First-principles data

Formula & Case & Functional & Remark & Result \\
\hline
amorphous phase of In-Ga-Zn-O with 2:2:1 cation stoichiometry & Ga atom (bonded to 5 O at 1.84 to 2.24 Å), undefected host, quenched structure no. 1 & r2SCAN with semicore states & such values missed their lab check; a learned potential made the glass & ⁷¹Ga quadrupolar coupling constant C_Q -18.8 MHz \\
low-density a-InGaZnO4 model with ρ = 4.75 g·cm⁻³ & Ga atom (bonded to 4 O at 1.81 to 1.97 Å), undefected host, quenched structure no. 7 & HSE06 on r2SCAN geometries & such values missed their lab check; a learned potential made the glass & ⁷¹Ga quadrupolar coupling constant C_Q 49.8 MHz \\
glassy Ga2O3 & Ga atom (bonded to 5 O; to 4 O without the defect; 3.42 Å from the defect) at an O vacancy (charge 0; the missing O was bonded to 3 Ga; nearest metals Ga at 1.2 Å, Ga at 1.9 Å, Ga at 2.5 Å, Ga at 3.3 Å and Ga at 3.4 Å) & LAK on r2SCAN geometries & such values missed their lab check; a learned potential made the glass; includes a lasting rearrangement of the glass & ⁷¹Ga quadrupolar coupling constant C_Q -25.3 MHz \\
amorphous In-Ga-Zn oxide (In:Ga:Zn = 2:1:1) & Ga atom (bonded to 4 O at 1.83 to 1.88 Å), defect-free, quenched sample 3 & DFT (r2SCAN) & such values missed their lab check; a learned potential made the glass & ⁷¹Ga quadrupolar coupling constant C_Q -13.7 MHz; asymmetry parameter of the nuclear quadrupole interaction 0.67 \\
amorphous phase of In-Ga-Zn-O with 1:1:4 cation stoichiometry & Ga atom (with a share of the trapped electrons; neighbours O at 1.88, 1.96 and 2.00 Å; nearest metal In at 2.77 Å; 4.32 Å from the defect) at an O vacancy holding one H (charge -1; as H on metal; the missing O was bonded to 1 In and 2 Zn; nearest metals Zn at 1.9 Å, Zn at 1.9 Å, In at 2.5 Å, Zn at 3.0 Å and Ga at 3.1 Å) & LAK on r2SCAN geometries & such values missed their lab check; a learned potential made the glass; metals trap two of the electrons, and in HSE06 such forms are almost never as stable as charge +1; includes a lasting rearrangement of the glass & ⁷¹Ga quadrupolar coupling constant C_Q -19.5 MHz; asymmetry parameter of the nuclear quadrupole interaction 0.62 \\
non-crystalline In-Ga oxide of metal composition In:Ga = 3:1 & Ga atom (bonded to 5 O; 2.61 Å from the defect) at interstitial H (charge -1; as H on metal; nearest metals Ga at 1.7 Å, In at 1.7 Å, Ga at 2.6 Å, In at 2.9 Å and In at 3.4 Å) & DFT (r2SCAN) & such values missed their lab check; a learned potential made the glass; usually not the lowest form at this charge; includes a lasting rearrangement of the glass & ⁷¹Ga quadrupolar coupling constant C_Q 12.4 MHz; asymmetry parameter of the nuclear quadrupole interaction 0.66 \\
amorphous phase of In-Ga-Zn-O with 1:4:1 cation stoichiometry & Ga atom (bonded to 5 O; 3.58 Å from the defect) at an O vacancy (charge +2; the missing O was bonded to 1 In and 2 Ga; nearest metals Ga at 2.4 Å, In at 2.5 Å, Ga at 2.9 Å, Ga at 2.9 Å and Ga at 3.3 Å) & HSE06 on r2SCAN geometries & such values missed their lab check; a learned potential made the glass & ⁷¹Ga quadrupolar coupling constant C_Q -24.4 MHz \\
non-crystalline In-Ga oxide of metal composition In:Ga = 1:1 & Ga atom (bonded to 4 O at 1.83 to 1.89 Å), undefected host, quenched structure no. 3 & LAK on r2SCAN geometries & such values missed their lab check; a learned potential made the glass & ⁷¹Ga quadrupolar coupling constant C_Q 18.7 MHz \\
non-crystalline Ga-Zn oxide of metal composition Ga:Zn = 1:1 & Ga atom (bonded to 4 O; 3.77 Å from the defect) at interstitial H (charge +1; as a hydroxyl; nearest metals Zn at 2.3 Å, Zn at 2.4 Å, Zn at 2.5 Å, Zn at 2.8 Å and Zn at 3.2 Å) & HSE06 on r2SCAN geometries & such values missed their lab check; a learned potential made the glass & ⁷¹Ga quadrupolar coupling constant C_Q 18.0 MHz \\
amorphous phase of In-Ga-Zn-O with 2:3:1 cation stoichiometry & Ga atom (bonded to 4 O; to 5 O without the defect; 2.36 Å from the defect) at an O vacancy (charge +2; the missing O was bonded to 1 In and 2 Ga; nearest metals Ga at 2.2 Å, In at 2.3 Å, Ga at 2.4 Å, Ga at 3.4 Å and Zn at 3.5 Å) & LAK on r2SCAN geometries & such values missed their lab check; a learned potential made the glass & ⁷¹Ga quadrupolar coupling constant C_Q 8.5 MHz \\
amorphous phase of In-Ga-Zn-O with 1:3:2 cation stoichiometry & Ga atom (bonded to 4 O; 3.51 Å from the defect) at an O vacancy holding two H (charge 0; as two H on metals; the missing O was bonded to 2 In, 1 Ga and 1 Zn; nearest metals In at 1.6 Å, Ga at 1.8 Å, Zn at 2.7 Å, In at 3.3 Å and Ga at 3.8 Å) & DFT (r2SCAN) & such values missed their lab check; a learned potential made the glass; the structure isn't a minimum in HSE06; includes a lasting rearrangement of the glass & ⁷¹Ga quadrupolar coupling constant C_Q 21.1 MHz; asymmetry parameter of the nuclear quadrupole interaction 0.45 \\
amorphous phase of In-Ga-Zn-O with 1:3:6 cation stoichiometry & Ga atom (bonded to 4 O; 3.14 Å from the defect) at interstitial H (charge -1; as a hydroxyl; nearest metals Ga at 2.4 Å, Zn at 2.6 Å, In at 2.7 Å, In at 2.7 Å and Zn at 3.0 Å) & DFT (r2SCAN) & such values missed their lab check; a learned potential made the glass; metals trap two of the electrons, and in HSE06 such forms are almost never as stable as charge +1 & ⁷¹Ga quadrupolar coupling constant C_Q 21.2 MHz; asymmetry parameter of the nuclear quadrupole interaction 0.43 \\
amorphous In-Ga-Zn oxide (In:Ga:Zn = 1:2:1) & Ga atom (bonded to 4 O; 3.79 Å from the defect) at an O vacancy holding one H (charge -1; as H on metal; the missing O was bonded to 3 Ga; nearest metals Ga at 1.4 Å, Zn at 2.0 Å, Ga at 2.3 Å, Zn at 3.0 Å and Ga at 3.2 Å) & LAK on r2SCAN geometries & such values missed their lab check; a learned potential made the glass; metals trap two of the electrons, and in HSE06 such forms are almost never as stable as charge +1; the sign means little, as η is near 1 & ⁷¹Ga quadrupolar coupling constant C_Q -10.3 MHz \\
amorphous phase of In-Ga-Zn-O with 1:1:2 cation stoichiometry & Ga atom (bonded to 4 O; 2.59 Å from the defect) at interstitial H (charge -1; as a hydroxyl; nearest metals Zn at 2.6 Å, Zn at 2.6 Å, Ga at 2.6 Å, Ga at 2.6 Å and In at 2.9 Å) & HSE06 on r2SCAN geometries & such values missed their lab check; a learned potential made the glass; metals trap two of the electrons, and in HSE06 such forms are almost never as stable as charge +1; includes a lasting rearrangement of the glass & ⁷¹Ga quadrupolar coupling constant C_Q 19.0 MHz \\
amorphous phase of In-Ga-Zn-O with 3:2:1 cation stoichiometry & Ga atom (bonded to 4 O; 2.83 Å from the defect) at an O vacancy (charge 0; the missing O was bonded to 2 In and 1 Zn; nearest metals In at 1.6 Å, In at 2.3 Å, Ga at 2.8 Å, Zn at 2.9 Å and Ga at 3.4 Å) & LAK on r2SCAN geometries & such values missed their lab check; a learned potential made the glass & ⁷¹Ga quadrupolar coupling constant C_Q -17.6 MHz \\